DFT results

B- and P-doped silica glass with B:P:Si = 3:2:14 (simulated as Si28B6P4O75), reaction B-O + HBr → B-Br + H-O of one molecule with one B-O bond, for the bond with the lowest-lying transition state identified by PBE0-D3(BJ) on r²SCAN+rVV10 geometries (remark: barely checked against measurements; the glass is a bond-switching model; probably about 0.2 eV too low, to judge by coupled cluster on molecules; the attacked bond doesn't fully break) => energy barrier relative to the most stable pre-reaction complex at the bond 1.10 eV
C interstitial transport along the (131) twin in C54-structured TiSi2, cell setting with a < b < c by DFT-PBEsol (remark: not checked against measurements) => energy barrier to migration along [10-1] 2.10 eV, activation energy for in-plane migration normal to [10-1] 2.32 eV, migration barrier along the easiest direction, referenced to bulk 1.16 eV, migration barrier in the easiest direction minus the bulk's, plus the segregation energy -0.06 eV
amorphous In-Ga-Zn oxide (In:Ga:Zn = 2:3:1), O atom (bonded to 2 In and 1 Ga; 3.15 Å from the defect) at an O vacancy (charge 0; the missing O was bonded to 2 In and 2 Ga; nearest metals Ga at 1.7 Å, In at 1.9 Å, Ga at 2.6 Å, In at 2.7 Å and Ga at 3.6 Å) by DFT-r2SCAN (remark: not checked against measurements; a learned potential made the glass; with the core hole its sign may differ) => initial-state O 1s core-level binding energy shift relative to the O average in the defect-free film -0.45 eV, defect-induced initial-state shift in the O 1s binding energy of the same atom 0.11 eV
α-aluminum oxide, Re on the Al site, charge +2, spin 1, about C1 symmetry, nucleus: Re with 6 O at 1.88 to 2.00 Å, part of the defect and with the most spin by PBEsol on HSE06 geometries => ∫(ρ↑ − ρ↓) dV over the atom's Voronoi cell 1.356 electrons
Si0.5Ge0.5(100), with OH on each dimer's Si and H on its Ge, on alternate sides of the row, reaction O-H* + ZnEt2 → O-ZnEt* + C2H6 (first ligand exchange), 1.22 nm² cell by r²SCAN+rVV10 (remark: one random arrangement of the alloy) => Zn-O internuclear distance across the new bond in the optimized product structure 1.78 Å
Nb in place of one Si atom 1.5 Å below the Si-terminated IrSi(011) surface, axes b < a < c by RPBE on rescaled rev-vdW-DF2 geometries (remark: the same calculation in rev-vdW-DF2 missed its lab check on pure metals; a whole plane shifted sideways, so it may depend on the slab's size; reference state: a whole plane shifted sideways, so it may depend on the slab's size) => segregation energy E_seg with respect to the same type of site at a depth of 4.5 Å (negative if this site is favoured) 0.08 eV
amorphous Si40O70 (SiOₓ, x = 1.75), reaction Si-O + HBr → Si-Br + H-O of one molecule with one Si-O bond, attack on Si bonded to 4 O, cleaving one typical 1.62 Å bond to O that bridges 2 Si at 127° by r²SCAN+rVV10 (remark: the glass is a bond-switching model; rough, as the saddle's unstable mode wasn't resolved; the attacked bond doesn't fully break) => zero-point energy (ZPE) contribution to the transition state energy, referenced to the isolated molecule and the empty glass 0.11 eV
Mo (space group Im-3m), ordered alloy with Mn on 1 of 16 Mo sites, neutral Mo15Mn cell of symmetry Pm-3m, in tension along [100], other stresses relaxed by DFT-PBEsol (remark: may be of another magnetic state) => true tensile stress at 1% strain 3.73 GPa, true tensile stress at 2.5% strain 8.76 GPa, true tensile stress at 5% strain 15.9 GPa, true tensile stress at 7.5% strain 21.6 GPa, true tensile stress at 10% strain 25.5 GPa, true tensile stress at 11.2% strain 26.5 GPa
OH⁻-mediated Si–P bond cleavage in Si(OH)3–PH2 in water, a cluster model of phosphorus-doped silicon, 3 additional explicit water molecules, 1 M etchant, associative mechanism by LC-ωPBE-D3(BJ)/SMD//B3LYP-D4 (remark: this method missed its lab check) => Gibbs free energy of the reactant complex relative to the separated reactants at 25 °C -8.4 kJ mol⁻¹, first transition-state free energy with respect to infinitely separated reactants (silicon–oxygen bond formation and hydrogen transfer, 25 °C) 45.9 kJ mol⁻¹, Gibbs free energy at 25 °C of adduct intermediate Int1 referenced to the infinitely separated reactants 16.2 kJ mol⁻¹, Gibbs free energy change at 25 °C from the separated reactants to the second intermediate, with the bond broken and a new group bonded to the central atom -26.7 kJ mol⁻¹, Gibbs energy ΔG of transition state 3 (hydrogen transfer step) with respect to infinitely separated reactants at 25 °C -15.5 kJ mol⁻¹, ΔGPC relative to isolated reactants (T = 25 °C) -82.9 kJ mol⁻¹
silicon (100) surface in the 2×1 reconstruction with one chlorine atom bonded to each dimer atom, reacted Ti(OMe)4 (turned into C4H12ClO4Ti (with Cl from the slab, on Si)), areal coverage of 0.85 per square nanometer by r²SCAN on r²SCAN+rVV10 geometries (remark: other products may be lower) => vacuum level with the adsorbate relative to that of the adsorbate-free surface -1.14 eV
wurtzite gallium(III) nitride (space group P6_3mc), Mn on the Ga site paired with Sn on the Ga site, spin state with total moment 4 μB for defect charge +1 and 5 μB for defect charge 0 by DD-r²SCAN (remark: such values missed their lab check) => FWHM at 0 K of the luminescence from electron capture by a centre of charge +1 0.50 eV, FWHM at 0 K of the luminescence from hole capture by a centre of charge 0 0.42 eV
amorphous InGaZnO4 with 6.9 OH groups/nm², C atom (in C6H14O2Ti; bonded to 3 H and C; one of 4 alike) of the adsorbed product of the step O-H* + O-Ti(OiPr)3* → (O)2Ti(OiPr)2* + iPrOH (earlier: Ti(OiPr)4 binds at O-H and loses OiPr as iPrOH), areal coverage of 0.86 per square nanometer by HSE06 ΔSCF on r²SCAN+rVV10 geometries (remark: not checked against measurements; one small patch, and a learned potential made the glass; the surface is metastable, as it has a lower form; the product may have lower forms) => core-level C 1s binding-energy shift (relative to C bonded to 3 H and C in gaseous Ti(OiPr)4) -0.37 eV
CaMgSi2O6 (amorphous), reaction Ca-O + H2 → Ca-H + H-O of one molecule with one Ca-O bond, representative site with a 2.36 Å Ca–O bond, target Ca bound to 6 O, leaving O bound to 1 Si, 1 Mg and 1 Ca inclined at 104° and 129° to the bond by r²SCAN+rVV10 (remark: not checked against measurements; a learned potential made the glass; the search is unsure in glasses with a metal) => E(pre-reaction complex) − E(empty glass) − E(free molecule) -0.02 eV
freestanding (001)-oriented monoclinic Hf0.5Zr0.5O2 (P21/c) thin film with a thickness of 6 cation layers, Hf and Zr in alternate planes, 2×1 cell, bare, doped with 1 Mg for Hf and 1 O vacancy per 53 Å² cell, dopants in the middle layers by LDA on r²SCAN+rVV10 geometries (remark: not checked against measurements) => Mg solution energy with rocksalt MgO as source and monoclinic HfO2 as sink 1.423 eV per Mg
bare Ni(111), ordered monolayer of the carboxylic acid C12H24O3 (R-COOH → RCOO* + ½ H2, R = 11-hydroxyundecyl), 5.5 molecules per nm², 2 per cell by BEEF-vdW on rev-vdW-DF2 geometries (remark: not checked against measurements; uncertain by about 0.2 μB) => spin moment change Δms of the FM slab on coating 0.2 μB per molecule
CuAu-type InGaAs2, S interstitial migration, an ordered alloy, path: the lowest for long-range travel within one plane, charge 0 by DFT-PBEsol (remark: a rival form or path lies close; not checked against measurements) => lowest principal component of the activation elastic dipole tensor, transition state minus the orientation average of the ground state (positive if the crystal expands) -5.7 eV, intermediate principal value of the saddle-point elastic dipole tensor relative to the orientation-averaged ground state (positive = expansive) -0.8 eV, maximum eigenvalue of the elastic dipole difference P_saddle − ⟨Pgs⟩, with ⟨ ⟩ the average over orientations (positive = expansive) 7.6 eV
hydroxylated α-cristobalite SiO2(101) (single silanols, 4.9 OH/nm²), reaction Mg-O-H* + AlMe3 → Mg-O-AlMe2* + CH4 (next cycle's ligand exchange; following O-H* + MgCp2 → O-Mg(C5H5)* + CpH and then O-Mg(C5H5)* + H2O → O-Mg(OH)* + CpH; the grafted Mg is bonded to two O and one OH of the surface), A_cell = 1.63 nm² by r²SCAN+rVV10 (remark: includes a rearrangement of the surface; other bonds change too; the reference surface relaxed to a lower form; the starting fragment isn't quite the equation's; the surface rearranged as it relaxed) => zero-point energy correction to the adsorption energy before reaction -0.01 eV
initially bare tetragonal SrTiO3(001), TiO2-ended, after replacing 9.9 O per nm² by S, reaction O(surface) + H2S(g) → S(surface) + H2O(g), 1.21 nm² slab cell by rev-vdW-DF2//r²SCAN+rVV10 (remark: not checked against measurements; a rebuilt layer, which a real surface needn't reach) => coverage-averaged reaction energy, 0 → this coverage 0.15 eV, average ΔE of reaction over the coverage range from 7.4 per nm² to the present coverage 0.13 eV
bixbyite yttria, Sb on the Y site, Y site with O coordination number 6 and average bond distance 2.28 Å, supercell moment 0 μB for charge -2, 1 μB for charge -3 by DFT-HSE06 (remark: it has rearranged away from the named sites; one charge is never the lowest (negative U); one vibration describes it poorly; from an extrapolated curve; such barriers missed their lab check, and real ones can be far lower) => Marcus barrier for electron capture in charge state -2 0.38 eV
GaAs (space group F-43m), Ga on As's site at the Ga core of the Lomer edge dislocation, Burgers vector 1/2⟨110⟩, line along ⟨110⟩, glide plane (001), core structure: 5/7 ring, one defect per 16.0 Å of line by DFT-r2SCAN (remark: the crystal between the cell's cores is strongly sheared) => nearest-neighbour distance of Ga in the bulk, charge state -1 2.38 Å, Lowdin charge of Ga, bulk defect in charge state -1 -0.25 e, Hirshfeld magnetic moment of Ga in the bulk in charge state -1 0.20 μ_B
wurtzite AlN (space group P63mc), S on N's site next to Zn on Al's site, charge 0 by DFT-r2SCAN => average net Bader charge of 2 aluminum atoms at a distance of 3.8 Å from the defect centre 2.41 e, Bader charge on a single N atom at 3.9 Å from the defect centre -2.41 e, Bader charge on a single N atom at 5.4 Å from the defect centre -2.42 e
amorphous In-Ga-Zn oxide (In:Ga:Zn = 3:1:2), O atom (bonded to 2 In and 2 Zn; 3.49 Å from the defect) at interstitial H (charge +1; as a hydroxyl; nearest metals Zn at 2.3 Å, Zn at 2.5 Å, Zn at 2.8 Å, Ga at 3.1 Å and Zn at 3.1 Å) by LAK on r²SCAN geometries (remark: such values missed their lab check; a learned potential made the glass) => nuclear quadrupole coupling constant C_Q of ¹⁷O -1.83 MHz
niobium disilicide (space group P6_222), Au diffusion via vacancies, occupying the Nb lattice site, associated with a missing Nb atom by DFT-r2SCAN => Bader charge on Au at the saddle point -0.94 e, μ(Au) at the transition state 0 μ_B, relaxation volume at the saddle point 6.3 Å³, shortest Au-Si interatomic distance at the saddle point 2.47 Å, shortest Au-Nb interatomic distance at the saddle point 3.05 Å
4H-silicon carbide, Ru on the Si site, 4H polytype, charge +1, spin 1/2, on the hexagonal site of Si, about C1 symmetry, nucleus: Si with 4 C at 1.88 to 1.91 Å, 3.11 Å from the atom with the most spin by PBEsol on HSE06 geometries (remark: sensitive to the k-mesh) => ∫(ρ↑ − ρ↓) dV over the atom's Voronoi cell 0.018 electrons